| Crystal | Space group | Theory | Result | measured |
|---|---|---|---|---|
| hcp Nb | - | PBEsol | theoretical density 8.586 g/cm³; average nearest-neighbor distance 2.832 angstrom; a 2.832 angstrom; cell parameter along the c axis 5.174 angstrom; average distance from the Nb site to its 12 nearest neighbors 2.946 angstrom | Nb (bc cubic, Im-3m): density = 8.57 g/cm³ (293 K) |
| CdBi2O6 | P42/mnm | PBE | theoretical density 7.907 g/cm³; average nearest-neighbor distance 2.172 angstrom; a 5.060 angstrom; cell parameter along the c axis 10.28 angstrom; average distance from the Cd site to its 6 nearest neighbors 2.273 angstrom | - |
| Lu2GaScO6 | P-6m2 | LDA | theoretical density 7.672 g/cm³; average nearest-neighbor distance 2.012 angstrom; a 3.447 angstrom; cell parameter along the c axis 11.79 angstrom; average distance from the Sc site to its 5 nearest neighbors 2.014 angstrom | - |
| In3Li5O4 | C2/m | PBEsol | theoretical density 4.623 g/cm³; average nearest-neighbor distance 1.989 angstrom; a 9.247 angstrom; length of lattice vector b 6.475 angstrom; cell parameter along the c axis 5.962 angstrom; cell angle beta (conventional cell) 116.9 deg | - |